pyrochlore Bi2O7Os2, (100) surface plane by DFT-r2SCAN => surface formation energy 0.8 J m⁻²
HfTe3Tl2 (space group P2_1/m, #11), (10-2) surface plane by DFT-r2SCAN => surface formation energy 0.1 J m⁻²
Hg2MgSSe2 (space group Cmc2_1, #36), (110) surface plane by r²SCAN+rVV10 => surface formation energy 0.4 J m⁻²
C4O3Zr8 (space group R-3m, #166), (01-15) surface plane by DFT-r2SCAN => surface formation energy 1.9 J m⁻²
Mg2P3Rh3 (space group Immm, #71), (001) surface plane by DFT-r2SCAN => surface formation energy 0.8 J m⁻²
Cu2PdTi (space group Pmmn, #59), (021) surface plane by DFT-r2SCAN => surface formation energy 1.7 J m⁻²
NbBe4 (space group I4/mmm), (001) surface by DFT-r2SCAN => surface formation energy 2.8 J m⁻²
Mo2O3 (space group P4/mbm, #127), (100) surface plane by DFT-r2SCAN => surface formation energy 0.7 J m⁻²
La2O5Zr (space group Pnma, #62), (100) surface plane by DFT-r2SCAN => surface formation energy 1.0 J m⁻²
Al4Sr (space group I4/mmm, #139), (101) surface plane by r²SCAN+rVV10 => surface formation energy 1.0 J m⁻²
ω-Zr, (21-30) surface plane by DFT-r2SCAN => surface formation energy 2.0 J m⁻²; vs lab value: Zr (α (hcp), P63/mmc): mean surface energy 1.9 J/m²
Hf8C2O (space group C2/m), (110) surface by DFT-r2SCAN => surface formation energy 2.1 J m⁻²
Ag3PrTe3 (space group R-3, #148), (11-23) surface plane by DFT-r2SCAN => surface formation energy 0.2 J m⁻²
In7BSe20 (space group Cm), (20-1) surface by r²SCAN+rVV10 => surface formation energy 0.1 J m⁻²
GePd7 (space group Fm-3m, #225), (110) surface plane by RPBE => surface formation energy 1.2 J m⁻²
TiNb2B4 (space group Immm), (112) surface by DFT-r2SCAN => surface formation energy 3.1 J m⁻²
B2 MgY (space group Pm-3m, #221), (001) surface plane by DFT-r2SCAN => surface formation energy 1.0 J m⁻²
AlSc2 (space group P6_3/mmc, #194), (11-24) surface plane by DFT-r2SCAN => surface formation energy 1.4 J m⁻²
FeK2NaO3 (space group Cmme, #67), (001) surface plane by DFT-r2SCAN => surface formation energy 0.8 J m⁻²
BaNd2S4 (space group I-42d), (100) surface by r²SCAN+rVV10 => surface formation energy 0.8 J m⁻²
PbBiVO5 (space group P-1), (-321) surface by DFT-r2SCAN => surface formation energy 0.3 J m⁻²
C4O4Ru (space group Ibam, #72), (110) surface plane by r²SCAN+rVV10 => surface formation energy 0.1 J m⁻²
Ca7HgO16 (space group P1, #1), (01-1) surface plane by DFT-r2SCAN => surface formation energy 0.7 J m⁻²
In2Mg4N (space group I4_1/amd, #141), (001) surface plane by DFT-r2SCAN => surface formation energy 1.0 J m⁻²